[r²SCAN+rVV10] bilayer of GaSe-type GaInS2 (S-Ga-In-S from the bottom) on HfSe2 with its upper layer shifted 5/12 of the cell's long diagonal from AbC CbbC stacking, sites lettered from the bottom, anions in capitals, strained to a common lattice, AbC AccA is at 1/3 (remark: not checked against measurements): energy relative to AbC AccA stacking = 9.62 meV per unit cell, interlayer separation measured between the facing planes of atoms = 3.209 Å, potential step ΔV (upper minus lower vacuum) = -361.5 mV